Calculations on Ga5BiAl2O12 in R3 with PBE0@PBE yield a calculated band-gap energy of 4.1 eV.
With DFT-PBE, we obtain for the (010) surface of TiGeO4 in Cmmm (6.5 Å film) an E_vac − E_CBM of 6.0 eV.
Calculations on the neutral Al self-interstitial in w-aluminum nitride (under +1% of biaxial strain in the (0001) plane, 36-atom cell) with DFT-PBE (remark: doubtful) yield a total spin magnetic moment of the cell of 0.938 Bohr magnetons.
Calculations on the (100) surface of FeB-type HfSi in Pnma (13.6 Å film) with DFT-PBEsol yield a density of states N(E) averaged over approximately E_F ± 0.2 eV of 0.504 states/eV per atom.
With LDA (VWN), we obtain for Sb at the Pb position (next to 3 S and 3 Se) in Pb3S2Se in P-3m1 (16.7% Sb) a calculated ε(lowest unoccupied) − ε(highest occupied) of 0.000 eV.
Calculations on the neutral Al vacancy (site 1 of 5) in Ti3TaAl8 in Cm (24-atom cell, from the pure elements) with PET-MAD-S 1.6 (machine-learned potential) yield a formation enthalpy of 1.7 eV.
Calculations on the ordered PtGe0.5Si0.5 (100) surface in Pmn21 (5.5 Å film) with DFT-PBEsol yield a density of states N(E) averaged over approximately E_F ± 0.2 eV of 0.437 states/eV per atom.
With DFT-PBE, we obtain for In2PSb in P3m1 a volume of 31 A^3/atom.
Calculations on ordered Zr0.25Ti0.75N in C2/m with optB88-vdW yield a density of states N(E) averaged over approximately E_F ± 0.4 eV of 0.414 states/eV per atom.
Calculations on a two-dimensional crystal of MoSTe with DFT-HSE06 (remark: doubtful) yield a valence band maximum below the vacuum level of 5.8 eV.
Calculations on the C40 vanadium disilicide (0001) surface in P6422 (12.6 Å film) with DFT (LDA) (remark: doubtful) yield a WF of 4.4 eV. Experimentally, VSi2 (P6222) has a work function of 3.2 eV (298 K).
Calculations on the neutral Pd vacancy in PdPb2 in I4/mcm (24-atom cell) with DFT-PBEsol yield a density of states N(E) averaged over approximately E_F ± 0.4 eV of 0.462 states/eV per atom.